We ran ωB97M-V//r2SCAN+rVV10 on the reaction O-MoCl2(OH)2* + H2O → O-MoCl(OH)3* + HCl (co-reactant's ligand exchange; following O-H* + MoCl5 → O-MoCl4* + HCl and then O-MoCl4* + H2O → O-MoCl3(OH)* + HCl and then O-MoCl3(OH)* + H2O → O-MoCl2(OH)2* + HCl; the grafted Mo is bonded to one O of the surface) on hydroxylated α-cristobalite SiO$_{2}$(101) with 4.9 single silanols per nm² (1.63 nm² cell) (remark: not checked against measurements) and found that its pre-reaction adsorption energy, negative when bound is -0.82 eV and its reaction energy at the most stable site found, from separated reactants to separated products is 0.01 eV. We ran HSE06-D3(BJ)//r2SCAN+rVV10 on the reaction Ge2H6(g) → GeH3* + GeH3* (dissociative adsorption) at neighbouring atoms of two dimers in one row (bare Si and bare Si) on otherwise H-covered Si(001)-2×1 (2.36 nm² cell) (remark: not checked against measurements) and found that its pre-reaction adsorption energy, negative when bound is -0.65 eV and its energy change on going from the separated reactants to the product is -2.98 eV. When the reaction SiH2Cl2(g) + H* → SiHCl2* + H2(g) (exchange with a surface group; the two bonds swap partners) at a surface Ge atom on H-covered Ge(001)-2×1 (2.56 nm² cell) is calculated with ωB97M-V//r2SCAN+rVV10 (remark: not checked against measurements), the pre-reaction adsorption energy, negative when bound is -0.34 eV, the reaction energy after desorption of the gaseous product, relative to the separated reactants is -0.42 eV, the E(adsorbed products) − E(separated reactants), before desorption is -0.53 eV and the energy cost of desorbing the gaseous product from the surface is 0.11 eV. When the reaction Hf(NEtMe)4 → Hf(NEtMe)3* + NEtMe* (dissociative adsorption) on bare β-Si3N4(0001) (1.50 nm² cell) is calculated with RPBE//r2SCAN+rVV10 (remark: not checked against measurements), the pre-reaction adsorption energy, negative when bound is -2.09 eV and the ΔE$_{rxn}$ from the separated reactants to the product, at the most favourable site found is -2.29 eV. We ran rev-vdW-DF2//r2SCAN+rVV10 on the etch step (*Ge)(*GeH)(*Si)SiH + H2O(g) → (*Ge)(*Si)SiH(OH) + *GeH2 (H2O breaking the Si-Ge dimer bond) on Si$_{0.5}$Ge$_{0.5}$(100) (2×1) reconstruction with one H on each atom of the dimers (at a site where one Si atom starts bonded to H at 1.49, Si at 2.36, Ge at 2.40, Ge at 2.45 Å, 1.22 nm² cell) (remark: not checked against measurements; one random arrangement of the alloy) and found that its binding energy of the reactant on the surface before reaction (negative if bound) is -0.14 eV, its energy change from the separated reactants to the product is -0.63 eV and its ΔE (separated reactants → product, best site) is -0.70 eV. We ran rev-vdW-DF2//r2SCAN+rVV10 on the ligand transfer F* + B(CH3)3 → CH3* + BF(CH3)2, which hands CH3 to a top Hf atom (originally bonded to 5 F and 3 O) on fluorinated monoclinic HfO$_{2}$(-111) surface at a F coverage of 18.3 nm⁻² (1.31 nm² cell) (remark: not checked against measurements; the starting site has a lower form; the surface is metastable, as it has a lower form) and found that its binding energy of the reactant on the surface before reaction (negative if bound) is -0.31 eV, its ΔE$_{r}$ from isolated reactants to desorbed products is 0.75 eV, its energy of the adsorbed products relative to the separated reactants, before desorption is 0.74 eV and its desorption energy of the gaseous reaction product is 0.01 eV. We ran ωB97M-V//r2SCAN+rVV10 on the reaction H(g) + CH3* → CH2* + H2(g) (abstraction by a radical) at a surface C atom on otherwise H-terminated 4H-SiC(000-1) (a neighbouring C bears H, 0.98 nm² cell) (remark: not checked against measurements) and found that its pre-reaction adsorption energy, negative when bound is 0.04 eV, its reaction energy after desorption of the gaseous product, relative to the separated reactants is -0.25 eV, its E(adsorbed products) − E(separated reactants), before desorption is -0.31 eV and its energy cost of desorbing the gaseous product from the surface is 0.06 eV.